La3Ni (space group Pnma) by PBE0 => total magnetic moment per atom 0.0 μB/atom
KYbSiS4 (space group P21) by LAK => total magnetic moment per atom 0.1 μB/atom
GaMo4S8 (space group F-43m) by rev-vdW-DF2 => total magnetic moment per atom 0.1 μB/atom
C15 HfCo2 by r2SCAN+D3 => total magnetic moment per atom 0.7 μB/atom
cubic Laves phase ZrZn2 by r2SCAN+D3 => total magnetic moment per atom 0.4 μB/atom [measured: saturation moment per atom = 0.0567 μB]
Yb2Ti2O7 (space group Fd-3m) by HSE06 => total magnetic moment per atom 0.2 μB/atom
B2 RuGa by BLYP => total magnetic moment per atom 0.0 μB/atom
double perovskite Ba2GdNbO6 (space group I4/m) by HSE06+D3 => total magnetic moment per atom 0.7 μB/atom
C14 TiCr2 by MS2 => total magnetic moment per atom 0.0 μB/atom
Nb3Ir (space group Pm-3n) by r2SCANh => total magnetic moment per atom 0.0 μB/atom
Mn3B4 (space group Immm) by HSE06 (remark: in its own antiferromagnetic order) => total magnetic moment per atom 0.0 μB/atom
GdRh2Si2 (space group I4/mmm) by rev-vdW-DF2 (remark: in its own antiferromagnetic order) => total magnetic moment per atom 0.0 μB/atom